Calculated properties

Crystal	Symmetry	Case	Theory	Remark	Result
reaction Ni(CH2CHCH2)Cp(g) + 15/4 Al(CH3)3(g) → NiAl(s) + 11/4 Al(CH3)2Cp(g) + 27/4 H2(g)	-	-	ωB97M-V with measured sublimation enthalpies and rev-vdW-DF2's formation energy of the solid	this method missed its lab check	reaction enthalpy at 298 K -0.03 eV
protonolysis reaction SiH3CH3(g) + HCl(g) → SiH3Cl(g) + CH4(g)	-	-	transition-state theory with Eckart tunneling on PW6B95-D3(BJ)//ωB97X-D3(BJ)	the same calculation in ωB97M-V missed its lab check on rates	log10 k_HPL at 100 °C (k in cm³/molecule/s) -35.8; log10 k_HPL at 200 °C (k in cm³/molecule/s) -30.9; log10 k_HPL at 300 °C (k in cm³/molecule/s) -27.7; log10 k_HPL at 400 °C (k in cm³/molecule/s) -25.4
RhAl	Pm-3m, #221	B bound to the Rh vacancy, B next to 8 Al and 6 Rh, including the vacancy's formation, B taken from B2H6 with release of H2, removed Rh referred to the pure element	r2SCAN	not checked against measurements	E_sol (no ZPE) 4.71 eV; E_sol (with ZPE) 4.31 eV
IrH(PF3) adsorbate on the Al/Ir-terminated IrAl(110) facet	-	-	rev-vdW-DF2	-	closest Ir(ads)–Al(surf) contact 2.39 Å; shortest Ir_ads–Ir_surf distance 2.73 Å; closest H(ads)–Ir(surf) contact 1.71 Å; d_Ir–P of the adsorbed species 2.16 Å; d_F–P of the adsorbed species 1.58 Å; d_Ir–H of the adsorbed species 1.88 Å
the reaction CH3CHCH2* → CH2CHCH2* + H* on Ir(211) precovered with 3.7 O per nm²	-	1.09 nm² cell	harmonic transition-state theory on rev-vdW-DF2	this method missed its lab check on clean surfaces' barriers; the barrier may be too high, as the path starts above the reactants' lowest state	lg(k_fwd/s⁻¹) at 200 °C 8.0; lg(k_fwd/s⁻¹) at 300 °C 8.7; lg(k_fwd/s⁻¹) at 400 °C 9.3; 300 °C reverse rate constant per site at unit coverages, log10(k/s⁻¹) 6.0
Ru(0001) (clean surface)	-	C atom (in CH3; bonded to 3 H, and to 3 Ru of the surface) of reacted ZnMe2 (split into CH3Zn (on Ru) and CH3 (on Ru)), coverage 0.99 per nm²	RPBE ΔSCF on r²SCAN+rVV10 geometries	its lab check passed, but had no case like this; other products may be lower	C 1s core-electron binding energy (CEBE) from E_F on a scale anchored to one measured line 284.17 eV
dissociation of InCl2(PH3) into InCl(PH3) and Cl in the gas phase	-	-	PBE0-D3(BJ)//ωB97X-D3(BJ)	not checked against measurements	bond strength (BDE, 0 K) 2.18 eV
Li2ZnGe	P6_3/mmc, #194	r2SCAN structure	PBEsol	-	average Fermi velocity 7.97 ×10⁵ m/s
amorphous SiO2 with a surface OH density of 4.1 nm⁻²	-	C atom (in C6H15O3Si; bonded to 2 H, O and C; one of 3 alike) of the adsorbed product of the step O-H* + Si(OEt)4 → O-Si(OEt)3* + EtOH, coverage 0.69 per nm²	PBEsol ΔSCF on r²SCAN+rVV10 geometries	its lab check passed, but had no case like this; one small patch, and a learned potential made the glass; the surface is metastable, as it has a lower form; the product may have lower forms	C 1s BE (vs. E_vac of the adsorbate-free surface, one-point calibration to experiment) 291.98 eV
monoclinic HfO2	P2_1/c, #14	O_i defect, charge -2, atom: Hf with 8 O at 2.05 to 2.36 Å, 2.1 Å from the defect	PBEsol ΔSCF on r²SCAN geometries	such values missed their lab check, which had only other elements; the frozen core may make Hf's shifts 10 to 20% too large	change in hafnium 4f binding energy from its perfect-crystal value -0.62 eV
amorphous In-Ga-Zn oxide (In:Ga:Zn = 1:2:1)	-	Ga atom (with a share of the trapped electrons; neighbours O at 1.89, 1.94 and 1.95 Å; nearest metal In at 2.81 Å; 1.81 Å from the defect) at an O vacancy holding one H (charge -1; as H on metal; the missing O was bonded to 1 In, 2 Ga and 1 Zn; nearest metals Ga at 1.8 Å, In at 2.0 Å, In at 2.2 Å, Zn at 2.5 Å and In at 3.2 Å)	r2SCAN	not checked against measurements; a learned potential made the glass; the structure isn't a minimum in HSE06; metals trap two of the electrons, and in HSE06 such forms are almost never as stable as charge +1; without the cell's charged background, about 0.2 eV higher per unit of positive charge; with the core hole its sign may differ	Ga 1s binding energy shift without final-state effects, relative to the Ga average in the defect-free film -0.16 eV; initial-state ΔBE(Ga 1s) vs. the same atom without the defect -0.47 eV
GaN	-	Zn_Ga defect, charge -1, no free-carrier scattering, 1e20 defects/cm³, averaged over directions	PBEsol (partly with r²SCAN force constants) + T-matrix and Boltzmann transport	the same calculation in r2SCAN missed its lab check on dopants that give free carriers; the defect's scattering is probably a little low	thermal conductivity (lattice part, 200 K) 291 W m⁻¹ K⁻¹; thermal conductivity (lattice part, 400 K) 130 W m⁻¹ K⁻¹; thermal conductivity (lattice part, 600 K) 84.5 W m⁻¹ K⁻¹